First-principles data

| crystal | system | theory | remark | min E_seg vs. substitutional solute in bulk Cu (E_seg < 0: segregation favored) [eV] |
|---|---|---|---|---|
| W solute at the Σ13 (431)/[-111] symmetrical tilt grain boundary of fcc Cu | area per solute atom of 0.98 nm² | GGA-PBEsol | the same calculation in r2SCAN missed its lab check | -0.50 |